self-trapped holes (a peroxide at charge +2) in amorphous Ga-Zn oxide (Ga:Zn = 1:5), on atoms within a few Å of an O site at the top of the valence band, originally bonded to Zn at 1.89 Å, Zn at 1.90 Å, Zn at 1.92 Å | HISS (remark: a learned potential made the glass; not checked against measurements, and a related check on crystals missed; a single hole may be bound too weakly; one site in one model) | (2+/+) charge transition level below the CBM 2.11 eV | (+/0) charge transition level below the CBM 2.59 eV | (2+/+) charge transition level above the VBM 1.38 eV | (+/0) charge transition level above the VBM 0.91 eV
In-Zn-O in the amorphous phase (In:Zn at. ratio 2:1), In atom (neighbours O at 2.01, 2.10, 2.11 and 2.15 Å; nearest metal In at 3.33 Å; 2.13 Å from the defect) at an O vacancy (charge +2; the missing O was bonded to 3 In; nearest metals In at 2.1 Å, In at 2.6 Å, In at 3.4 Å, In at 3.5 Å and In at 3.5 Å) | LAK ΔSCF on r²SCAN geometries (remark: not checked against measurements; a learned potential made the glass; without the cell's charged background, about 0.2 eV higher per unit of positive charge) | In 3d XPS binding energy shift vs. the mean over In atoms in the defect-free film 0.35 eV